Compound & System & Functional & Remark & Result \\
\hline
reaction Ru(EtCp)2* → Ru(EtCp)* + (EtCp)* on Ru(0001) precovered with 7.5 CO per nm² & lateral cell area: 1.59 nm² & r2SCAN+rVV10//rev-vdW-DF2 & the same calculation in rev-vdW-DF2 missed its lab check on clean surfaces' barriers; DFT didn't follow the whole path & activation energy from the adsorbed reactant 1.26 eV \\
elementary step *Si$_{2}$Cl$_{6}$ → *SiCl$_{2}$SiCl$_{3}$ + *Cl on the Ni/Si-terminated (010) facet of NiSi in the cell setting with b < a < c & - & optB88-vdW//rev-vdW-DF2 & the same calculation in rev-vdW-DF2 missed its lab check; DFT didn't follow the whole path & activation energy from the adsorbed reactant 0.35 eV; E$_{TS}$ relative to the gas-phase reactant -0.36 eV \\
bond-breaking step that turns adsorbed RuF$_{2}$ into adsorbed RuF plus fluorine adatom on Al/Ru-terminated RuAl(110) & - & optB88-vdW//rev-vdW-DF2 & the same calculation in rev-vdW-DF2 missed its lab check & activation energy from the adsorbed reactant 0.62 eV \\
loss of one H atom from adsorbed H$_{2}$O to the Ir(211) surface, leaving OH* and H*, at an oxygen precoverage of 9.1 atoms per nm² & lateral cell area: 1.09 nm² & RPBE//rev-vdW-DF2 & the layer has a lower arrangement that the search missed; the search may have missed a lower arrangement of the layer & activation energy from the adsorbed reactant 1.44 eV; E$_{TS}$ relative to the gas-phase reactant 1.14 eV; transition-state energy relative to that on the clean surface, both referenced to the gas phase 0.78 eV \\
the reaction IrCl(CO)3* → IrCl(CO)2* + CO* on Si-terminated IrSi(011) (axes b < a < c) precovered with 3.8 N(CH3)2 per nm² & 1.57 nm² cell & rev-vdW-DF2 & this method missed its lab check on clean surfaces' barriers; it may split as it lands; the saddle has no imaginary mode on a rigid slab & activation energy from the adsorbed reactant 0.00 eV \\
reaction Mo(CH2CHCH2)Cp(CO)2* → Mo(CH2CCH2)Cp(CO)2* + H* on Mo(321) precovered with 1.8 CH2CHCH2 per nm² & lateral cell area: 1.67 nm² & optB88-vdW//rev-vdW-DF2 & the same calculation in rev-vdW-DF2 missed its lab check on clean surfaces' barriers; the layer rearranges into a higher form than its reference, and a lower one may exist; an adsorbate's ring lies on the surface, and has nearly left its metal; the search may have missed a lower arrangement of the layer & activation energy from the adsorbed reactant 1.03 eV \\
the reaction Ni(acac)2* → Ni(acac)* + acac* on Al/Ni-terminated NiAl(110) precovered with 4.9 C2H5 per nm² & 1.64 nm² cell, acac: acetylacetonate & optB88-vdW//rev-vdW-DF2 & the same calculation in rev-vdW-DF2 missed its lab check on clean surfaces' barriers; the layer rearranges into a higher form than its reference, and a lower one may exist; getting through the layer probably has a higher barrier; DFT didn't follow the whole path & activation energy from the adsorbed reactant 0.28 eV; E$_{TS}$ relative to the gas-phase reactant -0.77 eV \\
reaction Hf(NH2)CpCl3* → Hf(NH2)CpCl2* + Cl* on Hf/N-terminated HfN(100) & - & optB88-vdW//rev-vdW-DF2 & the same calculation in rev-vdW-DF2 missed its lab check & activation energy from the adsorbed reactant 0.45 eV \\